We ran r2SCAN+rVV10 on Ca4LaTe5 (R-3m) and found that its ρ_calc is 4.83 g/cm3, its energy above the convex hull of competing phases is 16 meV per atom, its E_coh is 4.45 eV/atom and its D(EF) is 0.18 per eV per atom.
When Zn5Ni6Y3 (Immm, orthorhombic) is calculated with DFT (r2SCAN), the ρ_calc is 7.24 g/cm3, the energy above the convex hull of competing phases is 29 meV per atom, the E_coh is 3.79 eV/atom and the D(EF) is 0.62 per eV per atom.